{"formula": "GaAsP (P content 43.75%)–AlP heterointerface, strained to GaP (001)", "xc": "HSE06 with spin–orbit coupling", "electron barrier from GaAs0.5625P0.4375 into AlP [eV]": -0.604, "hole barrier from GaAs0.5625P0.4375 into AlP [eV]": 1.044, "calculated band gap of GaAs0.5625P0.4375 [eV]": 1.764, "calculated band gap of AlP [eV]": 2.204}
{"formula": "Hf (10-11) (P63/mmc) on top of InGaO3 (10-10) (P63/mmc)", "xc": "r²SCAN+rVV10 with HSE06 band edges", "remark": "this method failed a lab check: a barrier's change between two metals on one substrate", "n-type Schottky barrier height [eV]": 0.03, "p-type Schottky barrier height [eV]": 3.27}
{"formula": "Rh2Si on a Si (110) substrate, with segregated Sr", "xc": "r²SCAN with HSE06 band edges", "remark": "this method failed its lab check", "n-type Schottky barrier height [eV]": 0.64, "p-type Schottky barrier height [eV]": 0.48}
{"formula": "Ru (0001) coating on BaO-terminated cubic perovskite-structured BaTiO3 (001)", "xc": "r²SCAN+rVV10", "remark": "this method failed a lab check: a work of adhesion's change between two substrates", "interfacial work of separation [J m-2]": 0.66, "work of adhesion (limited to the metal's work of cohesion) [J m-2]": 0.66, "contact angle [°]": 143}
{"formula": "NiO (100) (Fm-3m) with a MgSiAs2 (001) (I-42d) overlayer", "xc": "r²SCAN+rVV10", "interfacial work of separation [J m-2]": 1.05, "minimum interfacial distance [Å]": 2.01, "interface dipole barrier [eV]": 1.08}
{"formula": "PtGa2 on an AlAs (001) substrate", "xc": "DFT (r2SCAN)", "interface energy per unit area [J m-2]": 0.99}
{"formula": "HfO2 (100) (Pca21) with a TaAs2 (20-1) (C2/m) overlayer", "xc": "r²SCAN+rVV10", "remark": "this method failed a lab check: work of separation", "interfacial work of separation [J m-2]": 1.28}
{"formula": "P63mc MoN(11-20) on P63/mmc Ti3Al(0001)", "xc": "r²SCAN+rVV10", "interfacial work of separation [J m-2]": 5.38, "minimum interfacial distance [Å]": 2.08, "interfacial contact potential [eV]": -0.28}